## CuNi2Fe3(PO4)6 [R3]
r2SCAN+U results
number of electrons in occupied 3d states per Cu atom: 8.9
normalized first moment of the occupied Cu 3d projected density of states about EF: -4.92 eV
number of electrons in occupied 3d states per Ni atom: 8.1
normalized first moment of the occupied Ni 3d projected density of states about EF: -2.82 eV
number of electrons in occupied 3d states per Fe atom: 5.6
normalized first moment of the occupied Fe 3d projected density of states about EF: -5.78 eV

## ZnRhNiNb [F-43m]
r2SCAN results
⟨V_Bader⟩(Nb): 13.1 Å^3
⟨V_Bader⟩(Ni): 13.1 Å^3
⟨V_Bader⟩(Rh): 17.9 Å^3
⟨V_Bader⟩(Zn): 11.9 Å^3

## C13H19NO2 [Cc]
r2SCAN+rVV10 shifted to the HSE06 gap results
b-axis refractive index at 589 nm: 1.67
n(589 nm) at 44° from the a axis: 1.69
index of refraction at 589 nm for light polarized 38° from the c-axis: 1.81

## Ba3AlHO4 [Pnma]
r2SCAN results
CBM effective mass: 2.10 mₑ

## Ga6Ru [Cmcm]
r2SCAN results
Im ε_inter at ħω = 3 eV: 30
Im ε_inter at ħω = 5 eV: 9.4

## Zr8C3ON4 [R-3m]
r2SCAN results
mean atomic volume: 12 Å^3/atom

## LaAgC [C2/m]
r2SCAN results
bandwidth of hyperbolic dispersion: 0.00 eV
interband ε2 averaged over 800–2500 nm: 25

## Ru5MoSc4 [P4/mmm]
r2SCAN results
color coordinate L*: 77
CIE 1976 a* coordinate: 3
CIELAB b* (+ yellow, − blue): 0.00
colour coordinate C* (CIELAB): 3

## Ca2TiNbN4 [P2/m]
r2SCAN results
⟨V_Bader⟩(Ca): 11.1 Å^3
⟨V_Bader⟩(Ti): 8.0 Å^3
⟨V_Bader⟩(Nb): 10.4 Å^3
⟨V_Bader⟩(N): 13.5 Å^3

## delta-Al3Ni2 [P-3m1]
r2SCAN results
partial DOS of Ni 3d states at EF per eV and Ni atom: 0.23
partial DOS of Al 3p states at EF per eV and Al atom: 0.17

## SnK4O3 [Pbca]
r2SCAN shifted to the HSE06 gap results
E_onset (direct absorption, α = 1/μm): 3.29 eV
theoretical absorption onset relative to the band gap: 0.26 eV
E_onset (direct absorption, α = 10/μm): 3.39 eV
α_dir(589 nm): 0.00 per μm
ideal solar conversion efficiency of a 0.5 micron thick PV cell without phonon-assisted absorption: 2.2 %

## Sn2IrTi8 [Immm]
r2SCAN results
⟨V_Bader⟩(Ti): 13.4 Å^3
⟨V_Bader⟩(Ir): 29.8 Å^3
⟨V_Bader⟩(Sn): 29.7 Å^3